orthorhombic Al₁₀Pt₄NbTa (Cmmm); HSE (remark: doubtful: the cells may differ in a second way, such as a distortion that only some of them made, so their differences needn't come from the stated change); mixing enthalpy with respect to I4/mmm NbPt₂Al₅ and I4/mmm TaPt₂Al₅ 7.708 meV/atom